Computed values

We ran r2SCAN meta-GGA on LuPdIn (P-62m) (no spin) and found that its ρ is 10.58 g/cm^3, its cohesive energy is 4.47 eV atom⁻¹ and its electronic density of states at the Fermi level N(E_F) is 0.699 per eV per atom.

We ran r2SCAN meta-GGA on Ga₃SeS₂ (C2/m) and found that its ρ is 3.00 g/cm^3, its ΔE vs. competing phases is 123 meV atom⁻¹ and its cohesive energy is 3.45 eV atom⁻¹.

When Co3O2(BO3) (P2/m) is calculated with r2SCAN+U, the ρ is 5.37 g/cm^3 and the ΔE vs. competing phases is 29 meV atom⁻¹.

We ran r2SCAN meta-GGA on HgSe (R3̄) and found that its ρ is 6.67 g/cm^3, its ΔE vs. competing phases is 58 meV atom⁻¹ and its cohesive energy is 1.70 eV atom⁻¹. Experimentally, HgSe (F-43m) has a cohesive energy of 1.82 eV per atom (298 K). Experimentally, HgSe (tiemannite, F-43m) has a density of 8.26 g/cm³ (given as specific gravity of mineral).

When NaLaVO₄ (I4mm) is calculated with r2SCAN+U, the ρ is 5.18 g/cm^3.

When SrIrGa (Imma) (ISPIN = 1) is calculated with r2SCAN meta-GGA, the ρ is 9.79 g/cm^3, the cohesive energy is 4.36 eV atom⁻¹ and the electronic density of states at the Fermi level N(E_F) is 0.50 per eV per atom.

When PbSiO3 (Pnma) is calculated with r2SCAN meta-GGA, the ρ is 6.17 g/cm^3 and the cohesive energy is 5.55 eV atom⁻¹. In the lab, PbSiO3 (P2/c) shows a density of 6.49 g/cm³ (crystalline).

When orthorhombic YMnO3 (Pnma) is calculated with DFT (PBE), the ρ is 5.54 g/cm^3, the ΔE vs. competing phases is 23 meV atom⁻¹ and the cohesive energy is 6.13 eV atom⁻¹. In experiments on YMnO3 (hexagonal, P63cm), the density is 5.14 g/cm³ (single crystal).

We ran r2SCAN meta-GGA on Ba₂PbUO₆ (Fm3̄m) and found that its ρ is 7.53 g/cm^3, its ΔE vs. competing phases is 115 meV atom⁻¹ and its cohesive energy is 5.77 eV atom⁻¹.

When HfIr (P2₁3) is calculated with r2SCAN meta-GGA, the ρ is 16.89 g/cm^3, the ΔE vs. competing phases is 184 meV atom⁻¹, the cohesive energy is 7.61 eV atom⁻¹ and the electronic density of states at the Fermi level N(E_F) is 0.33 per eV per atom.

We ran r2SCAN+rVV10 on ArCr2CBr2 (P-3m1) and found that its ρ is 4.68 g/cm^3, its ΔE vs. competing phases is 96 meV atom⁻¹ and its cohesive energy is 3.45 eV atom⁻¹.

We ran r2SCAN meta-GGA on IrGe (Cmc21) and found that its ρ is 13.67 g/cm^3, its ΔE vs. competing phases is 57 meV atom⁻¹, its cohesive energy is 5.78 eV atom⁻¹ and its electronic density of states at the Fermi level N(E_F) is 0.33 per eV per atom.